Crystal; Space group; Theory; Calculated direct band gap [eV]; Calculated band gap with SOC [eV]
Zn4Te3Se; I-42m; HSE; 2.22; 1.95